W3FeB4 (space group No. 7) by r²SCAN -> net moment 0.32 μB/atom
HfCrP (space group P-62m), (10-10) surface, 17.0 Å film by GGA-PBEsol -> net moment 0.17 μB/atom
AlFe4VSi2(11-20) (space group No. 166), slab thickness = 3.9 Å by PBEsol+SOC (remark: doubtful) -> net moment 0.54 μB/atom
NiAgO2 (space group No. 15) by GGA-PBEsol -> net moment 0.21 μB/atom
L21 AlCo2Mn(110), slab thickness = 6.0 Å by HSE -> net moment 1.58 μB/atom
Pt4Fe3Ti2(001) (space group No. 12), slab thickness = 15.3 Å by HSE -> net moment 1.11 μB/atom
Co2MnGe (space group No. 139) by HSE -> net moment 1.37 μB/atom; vs experiment: Co2MnGe (phase not stated): saturation moment per atom 1.25 μB (5 K, SQUID magnetometry)
Al4Co3(10-11) (space group No. 166), slab thickness = 6.8 Å by HSE -> net moment 0.44 μB/atom